Computed values

4H-carborundum, Ru_Si, at the h site of Si, total magnetic moment 1 μ_B for q = +1 and 0 μ_B for q = 0
functional: DD-r2SCAN
remark: such barriers missed their lab check, and real ones can be far lower
classical hole-capture energy barrier from the crossing of the configuration-coordinate curves, initial charge 0: 0.44 eV
Marcus activation energy for hole capture by the defect in charge state 0: 0.41 eV

amorphous In-Ga-Zn-O (In:Ga:Zn = 2:1:3), Ga atom (neighbours O at 1.81, 1.82, 1.83 and 2.00 Å; nearest metal In at 2.96 Å; 2.51 Å from the defect) at interstitial H (charge +1; as a hydroxyl; nearest metals Zn at 2.3 Å, Ga at 2.5 Å, Ga at 2.6 Å, In at 2.6 Å and In at 2.9 Å)
functional: HSE06 on r2SCAN geometries
remark: such values missed their lab check; a learned potential made the glass
⁷¹Ga quadrupolar coupling constant C_Q: 27.9 MHz
asymmetry parameter η of the electric field gradient tensor: 0.26

α-quartz silicon(IV) oxide in P3_221, #154, As_Si-Al_Si associate, spin-polarized, total moment 1 μB at charge state +1 and 0 μB at charge state 0
functional: HSE06
remark: such values missed their lab check
effective harmonic phonon energy of the q = +1 potential energy curve in the +1/0 configuration coordinate diagram: 34 meV
Franck–Condon shift d_FC in charge state 0, from the geometry of charge state +1: 1.30 eV
dimensionless Huang–Rhys coupling constant S for the defect relaxing in charge state 0 from its charge +1 geometry: 23
effective harmonic phonon energy of the q = 0 potential energy curve in the +1/0 configuration coordinate diagram: 47 meV
photoluminescence linewidth at 0 K for recombination of a conduction-band electron with the defect in charge state +1: 0.71 eV

amorphous HfO2 on amorphous In3GaZn2O8, Zn atom (bonded to 4 O at 1.86 to 2.02 Å; 2.0 Å from the defect's centre; 1.9 Å into the amorphous In3GaZn2O8 from the interface) at N on O's site with added H (charge +5; spin moment 1 μB; 1.8 Å into the amorphous In3GaZn2O8 from the interface) in a stack
functional: HSE06
remark: one small model of the interface; includes a wider rearrangement of the stack; atoms move off their sites
q_IAO(Zn) in the ground state: 1.52 e

surface reaction Pt(CH2CHCH2)* + H* = Pt* + CH3CHCH2* on the (111) facet of Pt
functional: RPBE//rev-vdW-DF2
remark: the saddle is only one stage's, and another may be higher; DFT didn't follow the whole path
activation energy relative to the separately adsorbed reactants: 1.04 eV

loss of one H atom from adsorbed CH3CH2I to the Mo(110) surface, leaving CH2CH2I* and H*, at a chlorine precoverage of 8.9 atoms per nm², slab area 1.12 × 10⁻¹⁴ cm² per cell
functional: harmonic transition-state theory on optB88-vdW//rev-vdW-DF2
remark: the same calculation in rev-vdW-DF2 missed its lab check on clean surfaces' barriers; the barrier may be too high, as the path starts above the reactants' lowest state; the layer rearranges into a higher form than its reference, and a lower one may exist
log10 of the forward rate coefficient in s⁻¹ at 200 °C: -6.8
log10 of the forward rate coefficient in s⁻¹ at 300 °C: -3.6
log10 of the forward rate coefficient in s⁻¹ at 400 °C: -1.3
base-10 logarithm of the reaction probability per incident gas molecule at 300 °C, if not blocked by the layer: -16.4

amorphous In-Ga-O with In:Ga = 1:1, O atom (neighbours Ga at 1.87 Å (which has 5 O), Ga at 2.11 Å (3 O), In at 2.23 Å (6 O), In at 2.30 Å (5 O); 2.84 Å from the defect) at an O vacancy holding one H (charge -1; as H on metal; the missing O was bonded to 3 In and 1 Ga; nearest metals Ga at 1.9 Å, In at 2.4 Å, In at 2.6 Å, In at 2.7 Å and In at 3.1 Å)
functional: LAK on r2SCAN geometries
remark: such values missed their lab check; a learned potential made the glass; it may ionize in a larger cell; metals trap two of the electrons, and in HSE06 such forms are almost never as stable as charge +1; includes a lasting rearrangement of the glass
¹⁷O quadrupole coupling constant (C_Q): 1.99 MHz
asymmetry parameter η of the electric field gradient tensor: 0.63

gallium mononitride (GaN), F_i-Sc_Ga associate, spin-polarized, total moment 0 μB at charge state +1 and 1 μB at charge state 0
functional: r2SCAN
remark: the same atoms are lower as another defect; one charge is never the lowest (negative U); one charge would lose its carrier to a band; from an extrapolated curve; such values missed their lab check
Franck–Condon shift d_FC in charge state +1, from the geometry of charge state 0: 1.20 eV
Franck–Condon shift d_FC in charge state 0, from the geometry of charge state +1: 3.48 eV